First-principles data

Ge2PdY3Zn3 [P-62m]; r²SCAN; real permittivity ε′ at 633 nm: 8.0; ε″(633 nm): 19
AuGe4Ir3Sr2 [P-4m2]; r²SCAN; real permittivity ε′ at 633 nm: -6.9; ε″(633 nm): 9.7
GeLaZr [I4/mmm]; r²SCAN; real permittivity ε′ at 633 nm: 2.7; ε″(633 nm): 17
Mg3In2Ga [Cmmm]; r²SCAN; real permittivity ε′ at 633 nm: -20; ε″(633 nm): 35
Ga2Ir3La [P6/mmm]; r²SCAN; real permittivity ε′ at 633 nm: -5.0; ε″(633 nm): 15
CuInPtY [F-43m]; r²SCAN; real permittivity ε′ at 633 nm: -9.1; ε″(633 nm): 8.7
Ge4IrLa2Pd3 [P4mm]; r²SCAN; real permittivity ε′ at 633 nm: -4.4; ε″(633 nm): 9.7
NbZr3 [Cmcm]; r²SCAN; real permittivity ε′ at 633 nm: -6.2; ε″(633 nm): 26